compound & space group & case & functional & maximum local spin moment [Bohr magnetons] & E_strain [meV per atom] & direction-averaged in-plane stress σip (positive for tension) [GPa] \\
\hline
Cs2KMoBrF5 & I4mm & +3% biaxial strain in the (001) plane & GAM & 2.633 & 4.567 & 1.080 \\